- Ti3S3Se2Te in R3, 0.5 GPa: HSE06+D3(BJ) near-Fermi-level density of states (DOS, window half-width ≈ 0.2 eV) 0.143 states/eV per atom
- In3RuBa in Pm-3m: hybrid DFT (HSE06) near-Fermi-level density of states (DOS, window half-width ≈ 0.2 eV) 0.538 states/eV per atom, G_VRH 34.92 GPa, polycrystalline Young's modulus (Hill) 89.34 GPa, C11 174.3 GPa, C12 13.93 GPa, C44 18.47 GPa
- In3Ir2 in P-3m1: DFT (r2SCAN) near-Fermi-level density of states (DOS, window half-width ≈ 0.2 eV) 0.570 states/eV per atom, polarization-averaged intraband plasma energy 5.418 eV, basal-plane Drude plasma energy ħω_p 5.932 eV, c-axis Drude plasma frequency 4.208 eV, ρ × λ (directional average) 10.64 10⁻¹⁶ Ω m², in-plane ρλ product 8.943 10⁻¹⁶ Ω m²
- MnP-type NiSi in Pnma, +2.25% axial strain along [010] at fixed cross-section: DFT (r2SCAN) near-Fermi-level density of states (DOS, window half-width ≈ 0.2 eV) 0.256 states/eV per atom, energy relative to the unstrained structure 4.960 meV atom⁻¹, uniaxial stress (+ tensile, − compressive) 5.855 GPa